Simulation summary

AgAsF₄ in No. 65 was studied in DFT-PBE, where its theoretical band gap equals 1.38 eV. gallium monosulfide (GaS) in No. 160 ([0001] axis strained uniaxially by +3.6%) was studied in DFT-PBE, where its hole mass (harmonic mean over directions) equals 0.497 m_e. Within MACE-MPA-0 (machine-learned potential), ordered PbZr₀.₅Hf₀.₅O₃ in No. 99 is found to have a lowest optical phonon at the zone centre (negative if imaginary) of -57.23 cm⁻¹. Within PET-OMAD-S (machine-learned potential), TiCrC₂ in No. 166 (+1.5% equibiaxial strain in (112̄0)) is found to have an energy relative to the unstrained cell of 7.303 meV/atom and a mean in-plane stress, positive in tension of 8.654 GPa.